Simulation summary

transition-state theory on optB88-vdW//r2SCAN+rVV10 (no better than guessing on published processes) run on clean C54 TiSi₂(001) versus amorphous SiO₂ with 4.1 OH groups per nm², initial uptake of HfCl4 after the inhibitor butylphosphonic acid (100 Pa; a full layer wherever it stays), 10 Pa precursor partial pressure (remark: r2SCAN+rVV10 missed its lab check on sticking probabilities; first steps on ideal surfaces, not a film's selectivity; one patch of a glass that a learned potential made; the slab has a lower form; this approach missed its lab check on selectivity; uptake on SiO2 may be too high; uptake on TiSi2(001) may be too low) finished: log10 of the uptake rate ratio, TiSi₂(001) versus SiO₂, 150 °C = 0.0, log10 of the uptake rate ratio, TiSi₂(001) versus SiO₂, 250 °C = 0.0